r²SCAN-D4//ωB97X-D3(BJ) predicts that the gas-phase oxidative addition Rh(acac)(cod) + CH4 → RhH(acac)(CH3)(cod) (acac: acetylacetonate, cod: 1,5-cyclooctadiene) (remark: the same calculation in ωB97M-V missed its lab check on activation energies) has a ΔH‡(298 K) relative to separated reactants on the singlet surface of 140.9 kJ/mol.
r²SCAN gives an O atom (bonded to 2 In, 1 Ga and 1 Zn; 2.81 Å from the defect) at interstitial H (charge -1; as H on metal; nearest metals Zn at 1.6 Å, In at 2.4 Å, Ga at 2.9 Å, In at 3.0 Å and In at 3.0 Å) in a-InGaZnO (In:Ga:Zn = 4:1:1) (remark: such values missed their lab check; a learned potential made the glass; usually not the lowest form at this charge; the sign means little, as η is near 1) a C_Q(¹⁷O) of 2.72 MHz and an EFG asymmetry parameter η of 0.94.
PBEsol + harmonic transition-state theory on rescaled r²SCAN geometries and vibrations predicts that O migration by the interstitial mechanism in NbC (space group Fm-3m) (at rest O takes a site of C and pushes that atom out, under 1 bar of O2, as if the solution stayed dilute and no compound formed) (remark: not checked against measurements; the defect's cell may have distorted, which slightly raises its energy; reaching this path from the most stable site may cost more) has a log₁₀[Φ/(atoms m⁻¹ s⁻¹)] at 100 °C of -20.6, a log₁₀[Φ/(atoms m⁻¹ s⁻¹)] at 400 °C of -3.5 and a log₁₀[Φ/(atoms m⁻¹ s⁻¹)] at 800 °C of 4.5.
r²SCAN on r²SCAN+rVV10 geometries gives a free-standing (100) film of 6 cation layers cut from non-polar orthorhombic (Pbcn) ZrO2 (indexed on a 5.0 × 5.6 × 5.2 Å cell, with 2 H2O taken up on each face per 29 Å² cell) (remark: the same calculation in r2SCAN+rVV10 missed its lab check; the Pbcn crystal isn't quite a minimum; the bare film is only metastable) an energy of adsorption on the initially bare film, per H2O (negative when energetically favoured) of -2.009 eV.
r²SCAN with a full core hole gives an O atom (neighbours Ga at 1.87 Å (which has 4 O), Zn at 1.96 Å (4 O), In at 2.21 Å (6 O), In at 2.59 Å (6 O)) in a-InGaZnO (In:Ga:Zn = 2:1:1) (defect-free, quenched sample 7, 1 eV broadening, energy scale calibrated to ZnO's measured peak) (remark: not checked against measurements; a learned potential made the glass) a peak absorption cross section at the oxygen K edge (1st peak out of 4) of 1.03 Mb, a cross section at the 2nd of 4 maxima in the O K-edge NEXAFS of 0.84 Mb, a photoabsorption cross-section σ at the 3rd of 4 O K-edge peaks of 0.86 Mb and a σ_peak (O K-edge, peak 4 of 4) of 0.36 Mb.
LDA gives Zn/Ge co-doped zinc-blende GaN (16.7% Zn and 16.7% Ge, as fractions of cation sites) (stress-free, one quasi-random Ga32Zn8Ge8N48 cell) (remark: not checked against measurements) a unit-cell edge length a of 4.459 Å.
r²SCAN+rVV10 predicts that the etch step (*N)2(*NH)SiH + H2O(g) → (*N)2SiH(OH)···*NH2 (H2O adding across the Si-N back bond (to *NH)) on β-Si3N4(0001) with 6.0 Si-H and 6.0 NH per 100 Å² (1.50 nm² cell) (remark: charges from the smooth valence density) has a total Bader charge Q of the gas-derived atoms in the TS structure of -0.16 e and a net Bader charge on the atoms originating from the gas, with the products adsorbed of -0.33 e.
r²SCAN ΔSCF on r²SCAN+rVV10 geometries predicts that a surface O atom (bonded to O and 3 La; 2.3 Å below the adsorbate-free surface's top heavy atom; one of 2 alike) beside reacted H2O2 (split into 2 × OH (on La)) on bare hexagonal La2O3(0001) (coverage 0.83 per nm²) (remark: its lab check passed, but had no case like this; the substrate's O line converged slowly; other products may be lower; a little less sure, as it converged slowly) has an O 1s binding energy shift relative to the substrate peak of 2.95 eV and a final-state contribution to the O 1s core-level shift relative to the substrate peak of 0.45 eV.
RPBE//r²SCAN+rVV10 predicts that the reaction C2H5* + H* → C2H6(g) (recombinative desorption) at two neighbouring top atoms (Al-C2H5 and Al-H) on otherwise H-terminated AlN(0001) (H on three top atoms in four, 1.00 nm² cell) (remark: r2SCAN+rVV10 missed its lab check on barriers; the saddle covers only part of the step) has an activation barrier of 2.32 eV and a maximum uphill energy along the full pathway through desorption, from any state to any later one of 2.32 eV.
HSE06 on r²SCAN geometries predicts that an extra Sr atom in amorphous HfO2 (Fermi level at mid-gap) (remark: not checked against measurements; a learned potential made the glass) has an equilibrium charge state of 2 e.
r²SCAN on r²SCAN+rVV10 geometries gives one H2O molecule in amorphous GeSe2 network (at one cell's lowest site, centred 2.76 Å from the nearest atom of the undisturbed glass, closest contact H to Se 2.35 Å) (remark: not checked against measurements; a learned potential made the glass) a solution energy E_sol (gas-phase reference, negative = bound) of -0.47 eV.
GGA-PBEsol gives Mn diffusion along the Σ9 (111)/(-1-15)[1-10] asymmetric tilt grain boundary in fcc Cu (remark: the same calculation in r2SCAN missed its lab check; metastable, as the host can rebuild around the defect) a relative energy of the substitutional Mn–vacancy pair on Cu sites, referenced to the most stable Mn state there of 0.79 eV and an energy of interstitial or interstitialcy Mn above the most favourable Mn configuration there of 1.14 eV.
r²SCAN+rVV10 predicts that polar orthorhombic ZrO2 (space group 29) with a cation-site Ce fraction of 12.5% (clamped to the polar phase's (111) plane at +2% biaxial strain, in its own lowest orientation, one quasi-random Zr28Ce4O64 cell) has a V/N_cation of 35.66 Å^3 and an average in-plane stress (positive = tensile, negative = compressive) of 5.9 GPa.
HSE06 on r²SCAN geometries predicts that an In atom (bonded to 6 O; 2.17 Å from the defect) at an O vacancy (charge +2; the missing O was bonded to 2 In and 2 Ga; nearest metals In at 1.8 Å, Ga at 2.1 Å, In at 2.2 Å, Ga at 2.6 Å and Ga at 3.4 Å) in a-In-Ga-O (cation ratio In:Ga = 2:1) (remark: such values missed their lab check, which had only other elements; a learned potential made the glass; includes a lasting rearrangement of the glass) has an indium-115 quadrupolar coupling C_Q of 296 MHz.
r²SCAN ΔSCF on r²SCAN+rVV10 geometries predicts that an N atom (in C8H25HfN4; bonded to H, 2 C and Hf; donating an H bond to N) of reacted Hf(NMe2)4 (turned into C8H25HfN4 (with H from the slab, on F)) on GaN(10-10), with one F on each top Ga and one H on each top N (coverage 1.01 per nm²) (remark: not checked against measurements; other products may be lower) has a ΔEB(N 1s) vs. N bonded to 2 C and 1 Hf in Hf(NMe2)4(g) of 2.44 eV, a N 1s binding-energy shift excluding final-state relaxation (reference: N bonded to 2 C and Hf in the gas-phase Hf(NMe2)4 precursor) of 3.00 eV and a N 1s binding-energy shift due to final-state effects, relative to nitrogen bonded to 2 C and Hf in gaseous tetrakis(dimethylamido)hafnium of -0.56 eV.
optB88-vdW//rev-vdW-DF2 predicts that the reaction C2H6* → 2 CH3* on Mo/Si-terminated tetragonal MoSi2(110) (remark: the same calculation in rev-vdW-DF2 missed its lab check) has a reaction barrier measured from the adsorbed reactant of 2.64 eV and an ETS relative to the gas-phase reactant of 2.24 eV.
rev-vdW-DF2 predicts that the reaction Ti(C6H6)2* → Ti(cyclo[CCHCHCHCHCH])(C6H6)* + H* on Si-terminated C54-TiSi2(111) precovered with 13.2 H per nm² (1.82 nm² cell) (remark: the layer has a lower arrangement that the search missed; the surface itself rearranges; counts from the reactant's rearranged layer; the search may have missed a lower arrangement of the layer; may include a further rebuilding of the surface) has a C-H bond length in the transition state (breaking bond) of 1.48 Å, a magnitude of the imaginary vibrational wavenumber at the saddle point, slab kept rigid of 1257 cm-1, a net QTAIM charge on the adsorbate in the transition state of -0.36 e and a ΔE_ZPE‡ for the forward reaction of -0.16 eV.
HSE predicts that O vacancy decorated with 2 F atoms near the amorphous HfO2/amorphous SiO2 interface (5.5 Å into the amorphous HfO2 from interface 1) (remark: one site in one model; not checked against measurements) has an Eb relative to 2 free F atoms (positive if bound), at fixed charge q = 0 of 12.13 eV and an energy released on binding 2 free F atoms, for EF = E_CBM of amorphous HfO2 of 12.13 eV.
HISS predicts that O vacancy decorated with 2 Cl atoms near the amorphous SiO2/amorphous InGaZnO4 interface (1.3 Å into the amorphous InGaZnO4 from interface 1) (remark: one site in one model; a lower structure may be missing; includes a wider rearrangement of the stack; not checked against measurements) has an Eb relative to 2 free Cl atoms (positive if bound), at fixed charge q = +2 of 2.07 eV, a total binding energy with respect to 2 isolated Cl atoms (positive = stable), Fermi level at the a-InGaZnO4 valence band edge of 2.07 eV and a binding energy of 2 Cl relative to free atoms (positive = bound), with the Fermi level at midgap of amorphous InGaZnO4 of 2.07 eV.
HISS predicts that an N dangling bond (backed by two Si) near the interface of nitrided SiO2 on Si(001) (1.9 Å into the amorphous SiO2 from interface 2, total charge 0, reaction: N• + H2 → N-H + H) (remark: one path at one site in one model; not checked against measurements) has a reaction energy at infinite separation of reactants and products of -0.70 eV.
LAK on r²SCAN geometries predicts that a Ga atom (bonded to 4 O; 3.92 Å from the defect) at interstitial H (charge -1; as H on metal; nearest metals Ga at 1.7 Å, Ga at 1.8 Å, Ga at 2.7 Å, Ga at 3.2 Å and Ga at 3.2 Å) in a-In-Ga-O (cation ratio In:Ga = 1:5) (remark: such values missed their lab check; a learned potential made the glass; usually not the lowest form at this charge) has a ⁷¹Ga QCC (C_Q) of -19.0 MHz.
r²SCAN gives a copper–silicon defect pair (Cu_Zn–Si_Zn) in wurtzite zinc(II) oxide (charge +1, C1 symmetry, local vibrational mode: the highest of 6, mainly a stretch of O-Si) (remark: its lab check passed, but had no case like this) a ²⁸Si→³⁰Si isotope shift of the harmonic frequency for the defect's Si atom of -12.4 cm-1 and a ¹⁶O → ¹⁸O isotope shift of the harmonic frequency for an O atom 1.63 Å from the defect Si atom of -26.7 cm-1.
LDA gives a bilayer of boron phosphide on MoSSe (Se-Mo-S from the bottom) midway between AbA Bc and AbA Ca stacking (sites lettered from the bottom, anions in capitals, strained to a common lattice) (remark: not checked against measurements) a stacking energy relative to AbA Bc of 28.98 meV per unit cell, an interlayer distance between facing atomic planes of 3.355 Å and an electrostatic potential step Δφ across the slab (vacuum above minus below) of -479.7 mV.
harmonic transition-state theory on optB88-vdW//rev-vdW-DF2 predicts that the reaction H2O* + F* → HF* + OH* on Ru(0001) precovered with 11.8 F per nm² (1.02 nm² cell) (remark: the same calculation in rev-vdW-DF2 missed its lab check on clean surfaces' barriers) has a log10(kf/s⁻¹) at 200 °C, per site at unit coverages of 2.4, a log10(kf/s⁻¹) at 300 °C, per site at unit coverages of 4.2 and a log10(kf/s⁻¹) at 400 °C, per site at unit coverages of 5.5.
ωB97X-D3(BJ) predicts that the gas-phase insertion IrH(CO)4 + SiCl2 → Ir(SiHCl2)(CO)4 has a reaction entropy change ΔS at 298 K and a pressure of 1 bar of -174.5 J/(mol K) and a ZPE correction to ΔH_rxn of 6.7 kJ/mol.
collision-limit rate theory on PBE0-D3(BJ)//ωB97X-D3(BJ) predicts that the gas-phase formation of Ni(CH3CH2O)Cl and HCl from NiCl2 and CH3CH2OH by protonolysis (remark: the same calculation in ωB97M-V missed its lab check on rates; no saddle was found, and the real rate may be far lower) has an upper bound on log10 k_HPL at 100 °C (k in cm³/molecule/s) of -16.5, an upper bound on log10 k_HPL at 200 °C (k in cm³/molecule/s) of -14.9, an upper bound on log10 k_HPL at 300 °C (k in cm³/molecule/s) of -13.9 and an upper bound on log10 k_HPL at 400 °C (k in cm³/molecule/s) of -13.2.
r²SCAN gives a titanium atom occupying a hafnium lattice site in hafnium monocarbide (space group Fm-3m, no. 225) (rich limits set by the pure elements or spontaneous vacancies, ignoring other compounds) (remark: not checked against measurements) a dissolution energy of Ti from bulk Ti (Hf-rich) of -0.25 eV and a dissolution energy of Ti from bulk Ti (C-rich) of -1.69 eV.
r²SCAN+rVV10 predicts that one Kr atom in amorphous ZrSiO4 network (at one cell's bottleneck, in a ring of 2 Zr, 4 Si and 6 O atoms, centred 1.66 Å from the nearest atom of the undisturbed glass, closest contact Kr to O 2.57 Å) (remark: a learned potential made the glass; bonds of the glass change) has a diffusion jump length λ of 6.1 Å, a maximum net displacement of a glass atom in the jump over the barrier of 0.7 Å, a single-hop migration barrier from the shallower site (coarser settings) of 2.75 eV and a diffusion barrier of that individual hop from its more stable site, with coarser settings of 3.03 eV.
LAK on r²SCAN geometries gives an O atom (bonded to 2 Ga and 2 Zn; 2.44 Å from the defect) at an O vacancy holding two H (charge 0; as two H on metals; the missing O was bonded to 2 Ga and 2 Zn; nearest metals Ga at 2.2 Å, Ga at 2.4 Å, Zn at 2.5 Å, Zn at 2.6 Å and Ga at 3.6 Å) in amorphous Ga-Zn oxide (Ga:Zn = 2:1) (remark: such values missed their lab check; a learned potential made the glass) a C_Q(¹⁷O) of -2.59 MHz.
GGA-PBEsol predicts that the band of the antisymmetric C-H stretch of CH2 bonded to C and O (3 modes per cell) at the reacting site after the step O-H* + Si(OEt)4 → O-Si(OEt)3* + EtOH on amorphous InGaZnO4 with a surface OH density of 6.9 nm⁻² (1.2 nm² cell) (remark: such values missed their lab check in r2SCAN+rVV10; one small patch, and a learned potential made the glass; the product may have lower forms) has an intensity-weighted band center in the harmonic approximation of 2976 cm-1.
r²SCAN on r²SCAN+rVV10 geometries gives a surface P atom (bonded to 3 In, and to Ti of the adsorbate; 0.2 Å below the adsorbate-free surface's top heavy atom) beside the adsorbed product of the step Ti(NMe2)4 → Ti(NMe2)3* + NMe2* on bare (110) face of InP (coverage 0.68 per nm²) (remark: the product may have lower forms) a ground-state Bader charge of P of -1.06 e and a Bader charge of P with the core hole (hole charge included) of -1.02 e.
rev-vdW-DF2 gives MeCpH adsorbed on Si-terminated HfSi(210) (axes b < c < a) (MeCpH: 1-methylcyclopentadiene) (remark: this method missed its lab check on binding energies) an adsorption Gibbs free energy ΔG_ads(T, p) at T = 200 °C and p = 10 Pa, harmonic approximation of 0.14 eV, an adsorption Gibbs free energy ΔG_ads(T, p) at T = 300 °C and p = 10 Pa, harmonic approximation of 0.43 eV and an adsorption Gibbs free energy ΔG_ads(T, p) at T = 400 °C and p = 10 Pa, harmonic approximation of 0.71 eV.